{"compound": "Ru(0001) slab with H adatoms in threefold fcc sites at full monolayer coverage", "system": "C atom (bonded to 3 H and C; one of 6 alike) of intact adsorbed SiH2(NHtBu)2, coverage 0.63 per nm²", "method": "r2SCAN on r2SCAN+rVV10 geometries", "remark": "at best metastable, as a reacted form is lower; the hole is probably overscreened in this small cell; a charge-transfer final state, so the main line may lie higher", "C Bader charge (core-hole state, incl. hole charge) [e]": -1.09, "gain in QTAIM electron population of the adsorbate due to the core hole (exaggerates the charge transfer)": 0.40}
{"compound": "H/Si₀.₅Ge₀.₅(100)-(2×1) with two H per dimer, one on each atom", "system": "C atom (in C9H17N2Zr; bonded to 3 H and N; one of 4 alike) of the adsorbed product of the step Si-H* + ZrCp(NMe2)3 → Si-Zr(C5H5)(NMe2)2* + HNMe2, coverage 0.82 per nm²", "method": "r2SCAN on r2SCAN+rVV10 geometries", "remark": "one random arrangement of the alloy; the product may have lower forms", "ground-state QTAIM charge of C [e]": 0.32, "C Bader charge (core-hole state, incl. hole charge) [e]": -0.76, "gain in QTAIM electron population of the adsorbate due to the core hole (exaggerates the charge transfer)": 0.15, "peak-to-peak variation of the initial-state carbon 1s shift among like atoms [eV]": 0.39}